{"formula": "Mn3Co4Ge", "sg": "No. 123", "xc": "DFT (r2SCAN)", "ΔHf [eV per atom]": -0.20}
{"formula": "GaHfF7", "sg": "No. 70", "xc": "r²SCAN+rVV10", "ΔHf [eV per atom]": -3.58}